DFT results

barium lutetium bismuth oxide Ba2LuBiO6 (space group C2/m, monoclinic) by PBEsol+D3(BJ) -> energy per atom referenced to the R-3 structure -0.32 meV per atom
mercury molybdenum fluoride HgMoF6 (space group Fm-3m, cubic) by DFT-HSE06 (remark: doubtful: it includes the strain energy of another functional's geometry) -> energy per atom referenced to the R-3 structure -11.89 meV per atom
magnesium silver chloride MgAgCl3 (space group P-31m, trigonal) by DFT-PBEsol -> energy per atom referenced to the R-3 structure -2.61 meV per atom
platinum silver fluoride PtAgF6 (space group R-3, rhombohedral), input structure in space group P-1 by SevenNet-l3i5 (machine-learned potential) -> energy per atom referenced to the R-3 structure 0.00 meV per atom